Computed values

compound  symmetry  case  theory  result
ZnCd$_2$Se$_3$  Imm2, no. 44  Br atom occupying a Se lattice site (Br$_{Se}$) (next to 2 Cd and 2 Zn), on 1 of 15 sublattice sites  r²SCAN+D4  energy of substitution 0.97 eV
(110)-oriented TiWO$_4$ surface  I4$_1$md, no. 109  d$_{slab}$ = 11.9 Å  r2SCAN  E$_{surf}$ 1.03 J/m^2